Simulation summary

According to r2SCAN on HSE06 geometries, Zn on Al's site next to Zn on Al's site in α-Al2O3 (R-3c) (charge 0, spin 1, about Ci symmetry, nucleus: O with 4 Al at 1.87 to 2.01 Å, 2.59 Å from the atom with the most spin, mean of 2 alike) (remark: HSE06, which gave the structure, may spread the hole too far; in a test radical the isotropic part was over 25% off the all-electron value) has a ¹⁷O isotropic hyperfine coupling constant of -5.33 MHz and an anisotropic ¹⁷O hyperfine coupling constant b (A∥ = a + 2b) of -5.55 MHz.
According to PBEsol on HSE06 geometries, N on O's site next to interstitial H in MgO (Fm-3m) (charge -1, spin 1/2, about Cs symmetry, nucleus: O with 1 H at 1.91 Å and 6 Mg at 2.02 to 2.26 Å, 1.91 Å from the atom with the most spin, mean of 2 alike) (remark: this charge is never the stable one) has a ¹⁷O isotropic hyperfine coupling constant of -86.9 MHz, an anisotropic ¹⁷O hyperfine coupling constant b (A∥ = a + 2b) of -19.9 MHz and a Voronoi atomic spin population ρ of 0.125 electrons.
According to hybrid DFT (HSE06), sulfur incorporated on the oxygen sublattice neighboring tungsten incorporated on the hafnium sublattice in baddeleyite-type HfO$_2$ (charge -1, spin 3/2, on the O site with 3 Hf at a mean 2.08 Å, about C1 symmetry, nucleus: O with 2 Hf at 1.99 to 2.11 Å and 1 W at 2.02 Å, 2.02 Å from the atom with the most spin) has a ¹⁷O isotropic hyperfine coupling constant of 0.31 MHz, an anisotropic ¹⁷O hyperfine coupling constant b (A∥ = a + 2b) of 2.07 MHz, a nuclear quadrupole coupling constant of ¹⁷O of -1.52 MHz, a η of 0.53, a Voronoi atomic spin population ρ of 0.119 electrons and a p-orbital spin population in the atom's PAW sphere of 0.026 electrons.
At the PBEsol on HSE06 geometries level, lanthanum incorporated on the zirconium sublattice neighboring nitrogen incorporated on the oxygen sublattice in monoclinic ZrO$_2$ (P2$_1$/c) (charge -1, spin 1/2, on the O site with 4 Zr at a mean 2.21 Å, about C1 symmetry, nucleus: O with 3 Zr at 2.05 to 2.17 Å, 2.85 Å from the atom with the most spin) (remark: this charge is never the stable one) shows a ¹⁷O isotropic hyperfine coupling constant of -5.25 MHz, an anisotropic ¹⁷O hyperfine coupling constant b (A∥ = a + 2b) of -6.00 MHz, a nuclear quadrupole coupling constant of ¹⁷O of -0.52 MHz and a Voronoi atomic spin population ρ of 0.038 electrons.
According to DD-PBE0 on HSE06 geometries, Ti on Hf's site next to Y on Zr's site in HfZrO4 (Pc) (polar orthorhombic phase, Hf and Zr in alternate (001) planes, charge 0, spin 1/2, about C1 symmetry, nucleus: O with 1 Ti at 1.93 Å, 1 Zr at 2.29 Å and 1 Hf at 2.46 Å, 2.23 Å from the atom with the most spin) (remark: a lower, rearranged state exists) has a ¹⁷O isotropic hyperfine coupling constant of -48.8 MHz, an anisotropic ¹⁷O hyperfine coupling constant b (A∥ = a + 2b) of -76.5 MHz, a nuclear quadrupole coupling constant of ¹⁷O of -7.19 MHz and a Voronoi atomic spin population ρ of 0.485 electrons.
At the PBEsol on HSE06 geometries level, nitrogen incorporated on the oxygen sublattice neighboring nitrogen incorporated on the oxygen sublattice in anatase (TiO$_2$) (charge +1, spin 1/2, about Cs symmetry, nucleus: O with 3 Ti at 1.92 to 1.99 Å, 2.9 Å from the atom with the most spin, mean of 2 alike) (remark: this charge is never the stable one) shows a ¹⁷O isotropic hyperfine coupling constant of -1.23 MHz, an anisotropic ¹⁷O hyperfine coupling constant b (A∥ = a + 2b) of -2.37 MHz, a nuclear quadrupole coupling constant of ¹⁷O of -0.74 MHz and a Voronoi atomic spin population ρ of 0.020 electrons.
At the DD-PBE0 on HSE06 geometries level, rhodium incorporated on the gallium sublattice in beta-Ga$_2$O$_3$ (charge +2, spin 1, on the Ga site with 6 O at a mean 2.00 Å, about Cs symmetry, nucleus: O with 1 Rh at 1.91 Å and 2 Ga at 1.91 Å, 1.91 Å from the atom with the most spin) shows a ¹⁷O isotropic hyperfine coupling constant of -11.1 MHz, an anisotropic ¹⁷O hyperfine coupling constant b (A∥ = a + 2b) of -13.1 MHz and a Voronoi atomic spin population ρ of 0.189 electrons.